Relaxed structures from a DFT study of amorphous Ni30Al45N25; melt-quenched

They can include metastable forms, forms that only their symmetry keeps from distorting, and reference structures, such as a clean host or a free molecule. Many lattices were held, and may come from another functional. Learned potentials proposed many of the starting structures, and made any amorphous part.

A cell of the glass (63 Al, 35 N and 42 Ni atoms), relaxed in PBEsol with its volume free:
140
Lattice="11.8239 0 0 0 11.8239 0 0 0 11.8239" pbc="T T T"
Al 0.945 4.233 0.039
N 10.966 4.767 0.033
Ni 8.617 10.663 0.009
N 1.887 5.836 0.115
Ni 5.823 9.878 0.148
Al 10.219 0.887 0.263
Al 3.695 6.052 0.438
N 1.789 9.621 0.418
Al 9.596 3.584 0.694
Al 7.413 8.344 0.93
Ni 7.18 3.695 0.95
Al 0.907 11.232 1.003
Ni 6.031 6.09 1.056
Al 2.834 1.891 1.302
Al 10.418 6.103 1.321
N 11.572 7.56 1.319
Ni 6.86 11.813 1.282
Ni 4.577 3.989 1.429
N 1.468 3.301 1.516
Ni 4.905 8.245 1.552
Al 10.346 9.249 1.565
N 10.392 2.111 1.687
Ni 1.501 6.756 1.82
Al 5.871 1.95 2.025
Al 2.661 8.901 1.989
N 1.628 0.708 2.061
Ni 8.315 5.479 2.095
N 11.503 10.569 2.267
Al 4.944 10.67 2.34
Al 8.703 1.37 2.389
Al 0.326 2.127 2.379
Ni 8.341 10.482 2.392
Al 2.36 4.55 2.509
N 4.114 2.397 2.599
Ni 3.883 6.425 2.782
Ni 8.756 8.016 2.81
Ni 6.158 4.421 3.01
Al 6.538 6.788 3.222
Ni 11.396 7.492 3.204
Ni 6.548 9.129 3.257
Al 10.27 11.21 3.529
Ni 6.685 0.301 3.653
Ni 4.211 0.783 3.742
Al 0.658 9.77 3.719
Ni 3.023 10.326 3.93
Al 1.831 0.662 3.977
Ni 2.084 7.968 4.018
N 0.536 2.011 4.245
Al 4.193 3.436 4.2
Al 9.599 6.275 4.173
Al 4.477 8.304 4.179
Al 7.323 2.743 4.252
N 2.422 4.114 4.33
Ni 8.721 0.877 4.734
Ni 7.571 5.081 4.72
Ni 10.069 8.901 4.684
Al 8.03 10.142 4.703
Ni 5.119 5.663 4.842
Al 2.601 5.876 4.903
Ni 5.249 10.613 4.865
N 11.254 10.365 5.022
Ni 7.803 7.693 5.096
Al 10.871 1.599 5.289
Al 0.224 7.448 5.436
Al 0.999 3.562 5.466
Al 5.363 1.141 5.8
Al 9.302 3.946 5.787
Ni 5.865 3.538 5.996
Ni 9.869 11.005 6.042
Ni 0.727 11.285 5.988
Ni 3.121 11.677 5.978
N 11.004 3.318 6.13
N 1.009 5.8 6.142
Al 2.635 9.28 6.117
Al 6.33 8.94 6.299
Ni 4.414 7.199 6.435
Ni 7.166 11.372 6.414
Ni 8.822 6.103 6.521
Al 6.453 5.837 6.821
Al 7.79 1.766 6.911
Al 9.459 8.452 6.947
Al 3.765 3.019 7.049
N 1.922 3.155 7.076
N 11.204 7.73 7.148
Al 11.12 5.779 7.175
Al 2.245 6.64 7.323
Al 4.868 10.85 7.297
Al 1.54 1.369 7.455
N 4.866 8.885 7.487
N 2.1 8.465 7.829
Ni 7.916 4.179 7.922
Al 10.754 3.085 8.009
Al 11.016 11.781 7.951
N 8.985 2.603 8.114
Al 8.228 10.609 8.431
Ni 6.312 0.555 8.531
N 11.732 1.607 8.503
Ni 5.844 7.549 8.465
Al 0.329 8.538 8.515
Al 2.031 10.841 8.511
Al 1.429 4.11 8.69
N 11.436 4.726 8.701
Al 8.322 6.85 8.73
Al 5.978 2.935 8.818
N 4.181 3.434 8.812
N 2.469 5.654 8.846
N 8.794 8.78 8.774
Al 4.308 5.349 8.923
Al 3.646 8.586 8.895
N 0.242 10.369 8.867
N 2.356 0.791 9.051
N 9.612 11.612 9.241
Ni 6.562 5.462 9.318
Al 8.661 1.39 9.522
Ni 5.386 10.314 9.555
N 3.41 10.283 9.725
Al 3.893 0.365 9.999
Al 0.948 1.493 10.082
N 0.299 7.436 10.085
Al 10.95 5.77 10.211
Ni 7.205 9.042 10.194
Al 1.986 6.664 10.304
Al 10.998 10.872 10.309
N 1.566 3.264 10.382
Ni 7.578 3.508 10.437
N 9.278 6.561 10.382
Al 3.449 3.126 10.554
N 3.557 7.664 10.577
Al 9.375 8.408 10.559
Al 5.52 7.398 10.843
Al 6.667 11.771 10.775
Ni 5.407 4.629 11.131
N 0.042 0.362 11.359
Ni 5.625 2.117 11.448
Al 7.924 5.694 11.423
Al 3.478 9.409 11.395
N 3.706 1.505 11.486
N 10.546 9.499 11.469
Al 0.37 8.473 11.656
Ni 8.026 1.612 11.779

A cell of the glass (63 Al, 35 N and 42 Ni atoms), relaxed in PBEsol with its volume free:
140
Lattice="11.7685 0 0 0 11.7685 0 0 0 11.7685" pbc="T T T"
Ni 5.575 0.146 0.123
Ni 1.664 1.078 0.09
N 9.664 1.059 0.106
N 10.916 3.933 0.065
N 1.735 4.728 0.213
Al 3.254 8.95 0.201
Ni 4.046 2.018 0.27
Al 0.14 8.615 0.272
Al 8.008 0.167 0.373
N 4.392 3.844 0.633
Al 0.112 5.399 0.729
N 10.23 8.118 0.95
Al 10.894 11.671 1.041
Al 4.656 6.907 1.079
N 5.026 8.82 1.123
Al 10.254 2.56 1.15
Al 6.072 4.038 1.349
N 1.68 8.581 1.339
Al 7.9 6.455 1.381
Al 8.874 9.337 1.433
Al 3.687 11.735 1.513
Al 2.884 4.38 1.572
N 6.133 5.895 1.576
N 1.796 11.721 1.677
Ni 7.918 2.763 1.906
Al 6.131 1.375 2.144
N 11.316 1.397 2.18
N 9.757 10.749 2.216
Ni 6.002 10.846 2.176
N 3.351 6.116 2.277
N 7.744 8.133 2.26
N 0.155 6.051 2.488
Al 10.499 7.252 2.509
Al 1.659 10.062 2.531
Al 1.272 1.415 2.718
N 2.269 3.01 2.709
Al 1.822 7.183 2.736
Ni 4.064 9.528 2.685
Ni 8.296 0.197 2.815
N 9.6 3.306 2.869
N 9.102 5.976 2.874
Al 6.198 8.63 3.124
Al 3.983 2.391 3.238
Al 10.602 4.791 3.431
Al 5.426 5.709 3.378
Al 8.138 4.504 3.631
Al 10.241 1.663 3.69
Ni 6.008 3.412 3.783
Al 10.269 10.249 3.904
Al 8.414 7.539 4.048
N 10.258 8.335 3.965
Al 4.424 11.411 4.04
Ni 3.143 5.488 4.107
Al 7.621 1.762 4.449
Ni 4.45 7.628 4.419
Al 7.111 10.836 4.382
Al 1.599 3.367 4.511
Ni 0.664 5.624 4.477
Ni 0.564 9.093 4.476
N 1.249 1.417 4.706
N 7.396 9.017 4.844
Al 2.913 9.348 4.815
Ni 9.163 0.175 5.258
Ni 3.983 3.538 5.283
Al 1.051 11.339 5.277
Ni 6.735 5.917 5.374
Ni 2.024 7.295 5.445
N 5.674 11.463 5.428
Ni 5.493 1.665 5.524
Al 10.795 7.422 5.538
N 3.018 11.162 5.453
Al 3.026 1.297 5.725
Ni 7.452 3.681 5.713
Ni 9.359 5.38 5.801
Ni 11.282 1.368 5.973
Al 6.101 8.207 6.023
Al 4.246 6.088 6.169
Al 9.539 2.943 6.3
Ni 2.226 4.811 6.309
Ni 10.815 10.396 6.272
Al 11.658 4.769 6.511
Al 8.352 9.703 6.463
N 9.895 8.64 6.737
Al 4.509 10.663 6.744
Ni 5.554 4.245 6.837
Ni 6.96 11.624 6.84
Ni 8.233 7.244 6.963
Al 0.993 9.161 6.985
Ni 3.916 8.344 7.213
Ni 1.381 2.158 7.281
Al 7.097 2.094 7.446
Al 9.578 0.388 7.555
Al 3.617 3.112 7.679
Al 7.748 5.016 7.75
Ni 4.859 1.059 7.754
Ni 5.952 6.529 7.846
Al 2.103 6.867 7.756
Ni 0.488 11.589 7.772
Ni 6.298 9.367 8.145
Ni 10.108 5.225 8.269
Al 10.37 7.817 8.295
Al 2.695 0.356 8.432
Al 11.12 2.941 8.439
N 0.533 7.862 8.364
Ni 1.487 4.068 8.635
Ni 3.865 5.306 8.555
Ni 8.787 3.093 8.84
Ni 5.965 3.522 8.973
Ni 2.011 9.008 9.098
Ni 4.164 10.266 9.087
Al 7.425 11.453 9.137
N 2.082 5.753 9.263
Al 0.2 6.152 9.339
N 9.337 11.435 9.277
Al 7.657 7.642 9.399
Ni 0.765 1.467 9.567
Al 4.614 7.618 9.599
N 9.428 8.319 9.79
Ni 2.952 2.314 9.884
Al 5.213 1.404 9.957
Al 10.114 1.195 10.1
N 6.154 8.62 10.055
Ni 7.246 5.158 10.154
Al 0.972 10.991 10.319
N 2.752 10.024 10.491
Al 9.645 10.039 10.466
N 6.932 0.805 10.627
Al 4.533 4.135 10.595
Al 9.561 4.5 10.628
Ni 3.42 0.005 10.808
Al 7.429 2.686 10.863
Al 0.881 3.315 11.047
Al 2.173 6.229 11.022
Al 9.939 7.18 11.147
N 0.164 6.829 11.153
N 3.688 7.224 11.25
N 8.56 5.987 11.42
N 11.351 10.305 11.384
Al 6.31 9.584 11.631
N 8.159 10.109 11.659

A cell of the glass (63 Al, 35 N and 42 Ni atoms), relaxed in PBEsol with its volume free:
140
Lattice="11.888 0 0 0 11.888 0 0 0 11.888" pbc="T T T"
Ni 4.55 3.359 0.229
Ni 11.702 8.375 0.224
N 10.523 2.755 0.314
Ni 3.89 7.402 0.317
Ni 6.505 1.752 0.365
Ni 1.226 6.389 0.422
Ni 7.747 7.514 0.614
Ni 7.266 3.933 0.708
Al 5.673 5.792 0.683
Al 11.479 10.625 0.733
Al 0.252 3.824 0.812
Ni 5.811 11.111 0.752
Al 8.989 2.014 1.08
Al 3.069 4.984 1.2
Ni 8.962 5.632 1.254
Ni 1.831 9.591 1.255
Ni 3.41 11.761 1.427
Ni 0.913 0.728 1.517
Ni 7.695 0.152 1.557
Ni 7.918 9.7 1.61
Al 2.931 2.22 1.72
Al 4.208 9.572 1.916
Al 11.033 6.542 1.951
Ni 10.166 8.904 2.07
Ni 6.083 8.085 2.237
Ni 9.759 11.297 2.18
Al 2.542 7.276 2.406
Al 5.332 3.798 2.515
Ni 6.959 5.649 2.523
Al 5.533 0.796 2.571
Ni 1.036 5.272 2.627
Ni 0.997 2.843 2.881
Al 8.274 3.797 2.948
Ni 4.61 6.146 2.88
Al 8.383 7.538 2.929
Ni 0.493 8.212 2.972
Ni 0.053 10.556 3.015
Ni 8.726 1.257 3.299
Al 11.13 1.007 3.391
Al 2.043 11.723 3.361
Ni 3.028 4.261 3.528
Al 6.667 10.383 3.486
N 5.671 2.346 3.622
Ni 2.538 9.333 3.658
Al 11.107 4.451 3.963
Ni 4.39 10.945 4.047
Ni 3.861 1.714 4.097
Al 4.794 8.312 4.136
Ni 10.445 7.542 4.201
Al 9.596 9.908 4.212
N 11.601 2.649 4.451
N 9.242 4.064 4.493
Ni 6.596 6.799 4.548
Al 0.82 6.439 4.717
N 2.391 0.889 4.836
N 8.514 7.381 4.847
N 9.547 0.786 4.943
Ni 3.029 6.931 4.925
N 7.836 10.249 4.969
Al 4.708 5.239 5.059
Al 0.579 9.435 5.127
Al 5.901 2.442 5.421
Al 9.904 2.563 5.399
Al 9.134 5.7 5.401
N 11.013 5.906 5.363
Al 1.174 2.106 5.466
N 10.754 9.869 5.746
Al 8.047 0.02 5.871
Al 7.453 8.641 5.924
Al 3.422 9.274 5.991
Al 10.655 11.698 6.199
N 5.641 4.058 6.261
Al 5.105 11.584 6.35
N 6.539 1.045 6.412
Ni 5.114 7.472 6.364
Al 2.015 11.748 6.368
N 0.325 0.69 6.586
N 1.548 6.289 6.635
N 1.754 9.892 6.596
Al 6.717 5.633 6.677
N 1.676 2.885 7.146
Al 11.556 6.262 7.14
N 10.008 2.625 7.229
N 8.606 5.496 7.203
N 3.565 0.347 7.323
N 9.164 11.578 7.4
Al 10.237 9.3 7.464
N 8.339 8.823 7.587
Al 1.546 4.627 7.651
Al 3.258 2.118 7.837
Al 11.823 2.127 7.766
Ni 5.157 9.467 7.763
N 4.148 7.823 7.974
Al 9.797 4.22 8.141
N 10.667 7.532 8.055
N 6.198 10.982 8.124
Al 5.338 3.97 8.166
Al 2.459 7.005 8.159
Al 8.841 7.139 8.2
N 11.621 4.762 8.328
Al 6.331 0.981 8.378
Al 9.412 1.243 8.442
Al 1.296 9.795 8.398
Al 8.015 10.472 8.442
Ni 5.355 6.389 8.495
N 11.34 9.98 8.827
Ni 7.432 5.18 8.936
Al 3.609 11.588 9.091
N 2.314 5.358 9.214
N 1.528 8.177 9.244
N 11.098 1.328 9.288
N 7.869 1.166 9.482
N 1.816 11.268 9.462
Ni 4.694 2.301 9.647
Al 11.516 8.172 9.631
Al 11.813 11.552 9.643
N 8.854 4.002 9.732
Al 4.497 8.431 9.819
Ni 5.559 10.579 9.937
Ni 7.561 8.535 10.011
Al 0.565 5.046 10.098
Al 7.435 2.833 10.25
N 8.536 10.264 10.257
Ni 5.787 4.486 10.452
Al 3.724 5.64 10.45
Ni 6.044 6.84 10.629
Al 2.736 3.008 10.703
Al 8.426 6.304 10.729
N 0.933 3.312 10.913
Al 11.591 1.885 10.979
Al 7.617 11.755 10.972
Al 2.001 8.355 11.07
Al 4.551 0.734 11.404
Al 9.635 4.175 11.422
Al 1.931 11.325 11.386
N 0.153 0.135 11.519
Ni 10.774 6.313 11.466
Al 9.375 9.104 11.522
Ni 3.844 9.991 11.516
Al 6.065 8.949 11.844
